Simulation summary

When Y3Au2Ag3 (space group P-62m) is calculated with PET-OMat-S (machine-learned potential), the elastic tensor component C44 is 31.57 GPa, the ν_VRH is 0.334, the isotropic aggregate V_P is 3.503 km s⁻¹, the transverse elastic wave velocity in the polycrystal is 1.751 km s⁻¹ and the Debye temperature (elastic) is 205.5 K.
We ran GGA-PBEsol on Fe-site Ga (Ga_Fe) in Cs4FeO3 (space group P-1) (1 of 4 replaced) and found that its substitution energy E_sub is -0.52 eV.